Simulation summary

Calculations on the Al2NiRu2(110) surface (I4mm, tetragonal) (8.3 Å thick film) with PBEsol yield a D(E) averaged from about 0.2 eV below to about 0.2 eV above EF of 1.017 states/eV per atom.
Calculations on the As2Cr3Fe3Ge(10-10) surface (P-62m, hexagonal) (20.4 Å thick film) with PBEsol yield a D(E) averaged from about 0.2 eV below to about 0.2 eV above EF of 0.890 states/eV per atom, a degree of spin polarisation around EF of 23.92 % and a maximum spin magnetic moment on a single atom of 2.737 μB.